Simulation summary

compound	space group	functional	remark	net moment [μB/atom]
ZrNb2O7	Ima2, No. 46	r2SCAN+rVV10	-	0.00
Cu7V2O6	P-3, No. 147	r2SCAN+U	the magnetic order is undecided	0.07
CuFe5N4	Pmm2, No. 25	r2SCAN	-	0.28
SrLuAgTe3	P21/m	r2SCAN+rVV10	-	0.00
CuPI5	P3, No. 143	HSE06+D3	-	0.00
Ni2WO4(O2)	Pc, No. 7	r2SCAN+U	-	0.00
Ba3Fe2Sc2GePO5	I4mm, No. 107	r2SCAN	-	0.00
Y4Zr4O5N4I6	P-4m2, No. 115	r2SCAN+rVV10	-	0.00
CaMnO(SeO3)	C2	r2SCAN+U	-	0.00
Zr7CN8	P-1, No. 2	r2SCAN	-	0.00
K2SrCdSb2	Pmc21, No. 26	r2SCAN+rVV10	-	0.00
Ni3PdSb3	P63mc, No. 186	r2SCAN	-	0.00
Sr2C	Fm-3m, No. 225	r2SCAN	-	0.00
GaZr3N5	C2/m, No. 12	r2SCAN	-	0.00
Cs3Li2InSn3	Pnma	r2SCAN	-	0.00
La3O4	P-31m	r2SCAN	-	0.00
Tl2MoSe4	C2, No. 5	r2SCAN+rVV10	-	0.00
KTiTe2	P-3m1, No. 164	r2SCAN	the magnetic order is undecided	0.25
GaS2	P21, No. 4	r2SCAN+rVV10	-	0.00
Ca2PtRhF8	C2/m, No. 12	HSE06	-	0.00
La3Co2C3	P1, No. 1	r2SCAN	the magnetic order is undecided	0.10
Sr5P2O2	P4/mmm, No. 123	r2SCAN	-	0.00
calcium ferrate(IV)	P63/mmc, No. 194	r2SCAN+U	-	0.00
VCrMn4Co6B6	Pmm2, No. 25	r2SCAN	-	1.08